Simulation summary

| Compound | Symmetry | System | Functional | Remark | Result |
|---|---|---|---|---|---|
| isolated Ru adatom at a close-packed step edge of Ni(100) | - | - | transition-state theory on RPBE | the same calculation in r2SCAN+rVV10 missed its lab check on barriers; the adatom is metastable, as it's lower once it enters or rearranges the surface | rate per path of hopping along the step's foot (25 °C) 120000 s⁻¹; rate per path of hopping along the step's foot (100 °C) 3.7e+06 s⁻¹; rate per path of hopping along the step's foot (250 °C) 1.9e+08 s⁻¹; rate per path of hopping along the step's foot (400 °C) 1.7e+09 s⁻¹ |
| antipolar orthorhombic Pbca Hf0.5Zr0.5O2 with a calcium cation fraction of 6.25% and a compensating oxygen-vacancy concentration of 3.12% of O sites | - | coherent with the (001) plane of the polar phase at 0% biaxial strain, in its own most stable orientation, one SQS supercell (Hf15Zr15Ca2O62) | r2SCAN+rVV10 | - | effective coordination number of Ca 5.8; mean bond length of Ca 2.315 Å; effective coordination number of Hf 6.6; mean bond length of Hf 2.126 Å; effective coordination number of Zr 6.6; mean bond length of Zr 2.147 Å |
| O_i point defect near the interface of a-Al2O3 on a-In3GaZn2O8 | - | a-In3GaZn2O8, 2.4 Å from interface 1, neighbours 2 Ga + 1 O at q = +2, 2 Ga + 1 Zn at q = -2 | HSE06 | one site in one model; the glass itself may hold the carrier; the defect moves or rebonds away from this site; not converged with the cell's size; this method missed its lab check | transition level above valence band of amorphous In3GaZn2O8 (+2/+1) 0.47 eV; transition level below conduction band of amorphous In3GaZn2O8 (+2/+1) 1.79 eV; transition level above valence band of amorphous Al2O3 (+2/+1) 0.32 eV; transition level below conduction band of amorphous Al2O3 (+2/+1) 5.12 eV |
| theta-Al2O3 | C2/m | Mo migration by the interstitial mechanism, path: the lowest for long-range travel along one line, charge +2 | r2SCAN | a rival form or path lies close; not checked against measurements | migration volume (positive if pressure raises the barrier) 2.7 Å³ |